Calculated properties

formula & space group & theory & result \\
\hline
CdAlInO4 & Imma & PBEsol & ε_∞ (isotropic average) 4.471; n_∞ (orientational average) 2.115 \\
Be2CuGaS4 & I-42m & PBEsol & ε_∞ (isotropic average) 6.682; n_∞ (orientational average) 2.585; signed birefringence (n_ε − n_ω) 0.023 \\